Simulation summary

h-BN in P63/mmc, C on B's site next to C on N's site, at the measured lattice, charge 0 by DFT (r2SCAN) (remark: such values missed their lab check, which had only other elements) → initial-state B 1s binding-energy shift from the perfect crystal (mean over 2 atoms 2.0 Å from the defect's centre) -0.95 eV, initial-state B 1s binding-energy shift from the perfect crystal (mean over 2 atoms 2.6 Å from the defect's centre) 0.23 eV, initial-state B 1s binding-energy shift from the perfect crystal (mean over 2 atoms 3.1 Å from the defect's centre) 0.28 eV, initial-state B 1s binding-energy shift from the perfect crystal (one atom 3.6 Å from the defect's centre) -0.11 eV